Formula, Case, Theory, Remark, Result
"AlCl3 on CH3O-covered, Al-terminated Al3Ta(110) (CH3O coverage 8.6 nm⁻²)", simulation cell of 1.4 nm² in the surface plane, r2SCAN+rVV10//rev-vdW-DF2, the same calculation in rev-vdW-DF2 missed its lab check on clean surfaces; the surface itself rearranges; the layer rearranges into a lower form than its reference; it may split as it lands, adsorbate binding energy (negative = attractive) -0.60 eV
"α-quartz SiO2(10-10) with 7.6 vicinal silanols per nm², after replacing 2.3 OH per nm² by F", lateral cell area of 1.31 nm², r2SCAN+rVV10, from a provisional projection, "⟨ICOHP⟩ of intact Si–O back bonds, before modification, surface Si sites taking up 1 added F -9.02 eV; mean ICOHP per intact Si–O back bond in the modified surface, surface Si carrying 1 added F -9.18 eV"
an O vacancy holding one H in amorphous Sn-Zn oxide (Sn:Zn = 1:2), "charge 0, with H bonded to Zn at 1.67 Å, Zn at 1.80 Å, and 2.68 Å from the nearest O", r2SCAN, a learned potential made the glass, q_Bader(H) -0.42 e
(111) face of bare iridium, "ordered monolayer of the phosphonic acid C11H25O3P (R-PO(OH)2 → RPO3H* + ½ H2, R = undecyl), coverage 5.24 molecules nm⁻², 1 per surface cell", rev-vdW-DF2, not checked against measurements; a thicker slab probably binds a little more strongly, "average reaction energy per adsorbate (uncoated surface and gas as reference, negative = favourable) -2.02 eV; SAM formation energy per area vs the unfunctionalized surface and gas-phase precursor (favorable when negative) -10.6 eV/nm²"
dissociation of adsorbed SiBr3I into SiBr2I* and Br* on Si-terminated Mo5Si3(110), -, harmonic transition-state theory on RPBE//rev-vdW-DF2, "DFT didn't follow the whole path; the reactant is unbound in this method, so this means little", "200 °C forward rate constant, log10(k/s⁻¹) 10.5; 300 °C forward rate constant, log10(k/s⁻¹) 10.9; 400 °C forward rate constant, log10(k/s⁻¹) 11.1"
monoclinic ZrO2(-111) hydroxylated to 4.5 bridged OH groups/nm², "surface O atom (bonded to H and Zr, and to C of the adsorbate; 0.8 Å above the adsorbate-free surface's top heavy atom) beside intact adsorbed MeCHO, adsorbed at an areal density of 0.75/nm²", PBEsol ΔSCF on r2SCAN+rVV10 geometries, "its lab check passed, but had no case like this; a bond of the surface opens", "O 1s BE (vs. E_vac of the adsorbate-free surface, one-point calibration to experiment) 537.78 eV; O 1s core-level shift with respect to the substrate line 2.95 eV"
amorphous InGaZnO_x (In/Ga/Zn molar ratio 3/2/1), "O atom (bonded to 1 In, 1 Ga and 2 Zn; 2.75 Å from the defect) at interstitial H (charge -1; as H on metal; nearest metals Zn at 1.7 Å, Zn at 1.8 Å, Ga at 3.1 Å, Zn at 3.1 Å and Ga at 3.2 Å)", LAK on r2SCAN geometries, such values missed their lab check; a learned potential made the glass; usually not the lowest form at this charge, oxygen-17 quadrupolar coupling C_Q -2.99 MHz
α-Al2O3, "Ca(Al), charge 0, spin 1/2, about C1 symmetry, nucleus: Al with 6 O at 1.80 to 2.15 Å, 1.86 Å from the atom with the most spin", HSE06, the isotropic part lacks core polarization, isotropic ²⁷Al HFCC -24.1 MHz; ²⁷Al anisotropic hyperfine constant b (A∥ = a + 2b) 0.54 MHz
amorphous InGaZnO_x (In/Ga/Zn molar ratio 1/3/6), "O atom (bonded to 1 Ga and 3 Zn at 1.90 to 2.09 Å), defect-free quenched configuration #5", LAK on r2SCAN geometries, "such values missed their lab check; a learned potential made the glass; the sign means little, as η is near 1", oxygen-17 quadrupolar coupling C_Q 2.50 MHz
cubic BN, "V(B)–Si(B) complex, charge 0, spin 1, about Cs symmetry, nucleus: B with 4 N at 1.52 to 1.58 Å, 1.52 Å from the atom with the most spin", r2SCAN on HSE06 geometries, -, ¹¹B nuclear quadrupole coupling eQV_zz/h 0.38 MHz; integrated spin magnetization in the atom's Voronoi volume -0.009 electrons
amorphous InGaZnO_x (In/Ga/Zn molar ratio 1/4/1), "O atom (bonded to 1 In and 3 Ga; 2.68 Å from the defect) at an O vacancy (charge 0; the missing O was bonded to 2 Ga; nearest metals Ga at 1.7 Å, Ga at 1.7 Å, Zn at 2.7 Å, Ga at 2.9 Å and Zn at 3.1 Å)", r2SCAN, not checked against measurements; a learned potential made the glass; with the core hole its sign may differ, "initial-state O 1s core-level binding energy shift relative to the O average in the defect-free film 0.53 eV; ΔE_B(O 1s, initial state) with respect to the same site in the defect-free cell -0.03 eV"
interstitially incorporated C close to where the Al2O3 film meets the 4H-SiC(0001) substrate, "0.5 Å deep in amorphous Al2O3, counted from interface 2 (C face (000-1) of 4H-SiC), coordinated by 1 C and 3 Si at charge +2, by 2 Al, 1 C and 1 Si at charge -4", TASK, one site in one model; includes a wider rearrangement of the stack; involves a charge that breaks a bond of the interface's own; the defect moves or rebonds away from this site; not converged with the cell's size; the same calculation in HSE06 missed its lab check, "spacing of the (q/q−1) and (q+1/q) charge transition levels, U_eff = ε(q/q−1) − ε(q+1/q), at q = -3 -0.06 eV"